First-principles data

an extra B atom in amorphous Ti35Al15N50, relaxed from the largest voids, mean over sites by DFT (r2SCAN) (remark: a learned potential made the glass) => q_Bader(B) at the lowest-barrier saddle point 0.54 e, V_Bader(B) at the lowest-barrier saddle point 8.4 Å3, magnetic moment of B at the saddle point of the lowest-barrier hop 0 μ_B, minimum B–neighbour separation at the saddle point of the most facile hop 1.52 Å
bare amorphous Al2O3, B atom (bonded to 3 Cl, and to O of the surface) of intact adsorbed BCl3, coverage 0.90 per nm² by r²SCAN on r²SCAN+rVV10 geometries (remark: one small patch, and a learned potential made the glass; at best metastable, as a reacted form is lower; a bond of the surface opens) => ground-state q_Bader(B) 2.12 e, Bader charge of B with the core hole (hole charge included) 1.02 e, change in adsorbate Bader electron population from the ground state to the core-hole state (overestimates electron transfer) 0.43